Computed values

When Hf2AlN MAX phase (P63/mmc) is calculated with r2SCAN+rVV10, the net magnetic moment is 0.0 μB/atom. When cubic K₃BaW₄O₁₂ (Im-3m, cubic) is calculated with DFT (r2SCAN) (remark: the magnetic order is undecided), the net magnetic moment is 0.0 μB/atom. We ran r2SCAN+rVV10 on tetragonal BaSiP₂ (I4/mcm, tetragonal) and found that its net magnetic moment is 0.0 μB/atom. We ran r2SCAN+rVV10 on Mg2Sb4SiBr8 (P3m1) and found that its net magnetic moment is 0.0 μB/atom. We ran DFT (r2SCAN) on orthorhombic YFeB₂ (Pnma, orthorhombic) and found that its net magnetic moment is 0.0 μB/atom. When trigonal PbCu₂TiS₄ (P3₁21, trigonal) is calculated with hybrid DFT (HSE06), the net magnetic moment is 0.0 μB/atom. When tetragonal YScSb (P4/nmm, tetragonal) is calculated with r2SCAN+rVV10 (remark: the magnetic order is undecided), the net magnetic moment is 0.1 μB/atom. When tetragonal SrBiO₃ (P4₂/n, tetragonal) is calculated with DFT (r2SCAN), the net magnetic moment is 0.0 μB/atom. We ran DFT (r2SCAN) on cubic VW (Fd-3m, cubic) and found that its net magnetic moment is 0.0 μB/atom. We ran DFT (LDA) on rhombohedral Mg₂Ta₂C₃ (R-3m, rhombohedral) and found that its net magnetic moment is 0.0 μB/atom. We ran DFT (r2SCAN) on tetragonal SmMgSn (I4/mmm, tetragonal) (remark: 4f moments left out) and found that its net magnetic moment is 0.0 μB/atom. When tetragonal PbGaSbO₄ (P4₂/m, tetragonal) is calculated with DFT (r2SCAN), the net magnetic moment is 0.0 μB/atom. When Bi2CdGeS6 (Pmn21) is calculated with r2SCAN+rVV10, the net magnetic moment is 0.0 μB/atom. When orthorhombic CuAlSi₂P₄ (Pmn2₁, orthorhombic) is calculated with DFT (r2SCAN), the net magnetic moment is 0.0 μB/atom. We ran r2SCAN+rVV10 on orthorhombic tantalum(V) nitride (Ta₃N₅) (Cmcm, orthorhombic) and found that its net magnetic moment is 0.0 μB/atom. We ran r2SCAN+rVV10 on tetragonal ordered Mg₀.₂Zn₀.₈O (P4₂/m, tetragonal) and found that its net magnetic moment is 0.0 μB/atom. We ran DFT (r2SCAN) on cubic Ni₂₀Sn₃B₆ (Fm-3m, cubic) and found that its net magnetic moment is 0.0 μB/atom. We ran r2SCAN+rVV10 on GdAg8Cd3InSn3Te12S4 (Pm) (remark: the magnetic order is undecided) and found that its net magnetic moment is 0.2 μB/atom. We ran HSE06+D3 on orthorhombic Rb₃Mg₂ZnAs₃ (Cmcm, orthorhombic) and found that its net magnetic moment is 0.0 μB/atom. We ran r2SCAN+rVV10 on tetragonal BaLa₂CdSe₅ (I4/mcm, tetragonal) and found that its net magnetic moment is 0.0 μB/atom. We ran r2SCAN+rVV10 on La2O3 (R-3c) and found that its net magnetic moment is 0.0 μB/atom. We ran DFT (r2SCAN) on orthorhombic RuOs₃Al₄Si₂ (Amm2, orthorhombic) and found that its net magnetic moment is 0.0 μB/atom. When K2Ca5S2 (P-3m1) is calculated with r2SCAN+rVV10, the net magnetic moment is 0.1 μB/atom. When tetragonal CsBaHf₄Sb₄N₂ (P4/mmm, tetragonal) is calculated with DFT (r2SCAN), the net magnetic moment is 0.0 μB/atom.